r2SCAN+rVV10 predicts that the Cu1 La1 Pd1 Sn2(100) surface (P4/nmm) (slab thickness = 9.0 Å) has a N(E) within ~0.2 eV of EF of 0.601 states/eV per atom.
DFT-r2SCAN gives Nb3WMo4 (P4/mmm) a lattice constant a of 3.201 Å and a length of lattice vector c of 12.84 Å.